(101) surface of α-cristobalite SiO2 with a single-silanol density of 4.9 nm⁻², C atom (in C12H29HfN3; bonded to 2 H, N and C; one of 5 alike) of the adsorbed product of the step O-Hf(NEt2)3* + H → O-Hf(NEt2)2(NEtCHMe)* + H2 (earlier: Hf(NEt2)4 binds at O-H and loses NEt2 as HNEt2), areal coverage of 0.61 per square nanometer
functional: HSE06 ΔSCF on r²SCAN+rVV10 geometries
remark: its lab check passed, but had no case like this; the product may have lower forms
C 1s binding energy (referenced to the vacuum level of the adsorbate-free surface, calibrated to one measured line): 290.76 eV